DFT results

[HSE06 on r2SCAN geometries] amorphous In-Ga-Zn-O (In:Ga:Zn = 1:1:2), Ga atom (bonded to 4 O at 1.80 to 1.88 Å), defect-free, quenched sample 4 (remark: such values missed their lab check; a learned potential made the glass): ⁷¹Ga NMR quadrupolar coupling parameter C_Q = -14.5 MHz
[r2SCAN+rVV10] cation-deficient wurtzite Al0.67Sc0.33N with 2.08% of cation sites vacant to compensate Ge on 6.25% of cation sites, stress-free, one quasi-random Al28Sc16Ge3N48 cell, lowest unconstrained path found for polarization reversal in 48 formula units: VTS per cation = 23.21 Å3, c/a ratio at the transition state = 1.491, calculated energy gap (at the transition state) = 2.87 eV
[r2SCAN] InP (F-43m) with Ge on 3.12% of the P sites (6.1×10²⁰ cm⁻³), periodic array of neutral dopants, at the undoped r2SCAN+rVV10 lattice, no spin-orbit coupling (remark: not checked against measurements): VBM position above EF in the charged, jellium-compensated undoped cell with the same hole count = 0.175 eV
[rev-vdW-DF2] HCl* → Cl* + H* on Cl-precovered Rh(111) (4.0 Cl atoms/nm²), 1.01 nm² cell (remark: this method missed its lab check on clean surfaces' barriers; any barrier to entering the layer is left out; the saddle is mainly another motion than the bond's breaking): transition-state energy referenced to the vapour-phase reactant = -0.29 eV
[r2SCAN + Landauer transport] Zn at the Σ9 (221)[1-10] symmetric tilt grain boundary in fcc Cu, substituting for Cu, 5.21 solute atoms per nm² (remark: this method missed its lab check on pure metals' clean boundaries; may not be converged): solute-induced increase in specific grain boundary resistance = 0.017 fΩ m², specific resistance = 0.267 fΩ m², mean electron reflection probability = 23.3 %, G/A (Landauer) = 0.8739 ×10¹⁵ S/m²
[rev-vdW-DF2] SiH3SiHSiH3* → SiH3SiH* + SiH3* on Si-terminated C54-TiSi2(111) (remark: this method missed its lab check; the saddle has no imaginary mode on a rigid slab): activation barrier relative to the adsorbed reactant = 0.22 eV
[r2SCAN] Σ7 (321)[-111] symmetric tilt grain boundary in CsCl-type IrAl: largest cavity radius, center to nearest nucleus = 2.14 angstrom
[HSE06 on r2SCAN+rVV10 geometries] Sr-doped antipolar orthorhombic Pbca ZrO2 with 3.12% Sr on the cation sites and 1.56% charge-compensating O vacancies on the O sites, clamped to the polar phase's (001) plane at -2% biaxial strain, in its own lowest orientation, one quasi-random Zr31SrO63 cell (remark: not checked against measurements): energy relative to the polar orthorhombic Pca2_1 film = -34.8 meV per formula unit
[r2SCAN] dizirconium silicide (I4/mcm), jump of one host Zr atom into a neighboring Zr vacancy, 3.53 Å jump with fractional vector 0.18, -0.5, 0 (remark: not checked against measurements; not relaxed in its magnetic state): forward hop barrier = 3.06 eV
[scalar-relativistic PBE0] an isolated pair of neutral Ca and Tl atoms, lowest electronic state found, relative to the separate atoms (remark: not checked against measurements): energy relative to the separated atoms at R = 0.3 Å = 9232.5 eV, energy relative to the separated atoms at R = 0.35 Å = 6212.2 eV, energy relative to the separated atoms at R = 0.4 Å = 4288.5 eV, energy relative to the separated atoms at R = 0.45 Å = 3038.3 eV, energy relative to the separated atoms at R = 0.5 Å = 2215.7 eV, energy relative to the separated atoms at R = 0.6 Å = 1257.0 eV
[ωB97X-D3(BJ)] gaseous TaI3, name: tantalum triiodide (remark: a ground state's spin is unsure): distance from the Ta centre to the nearest ligand I atom = 2.587 angstrom, longest Ta–I distance from the central atom to a ligand = 2.606 angstrom, smallest angle subtended at tantalum by two bonded iodine atoms = 112 degrees, ∠(I–Ta–I)_max = 124 degrees
[RPBE] Σ13(510)[001] symmetric tilt GB in fcc Al (remark: not checked against measurements; the work of separation may be too high): separation energy = 1.35 J/m2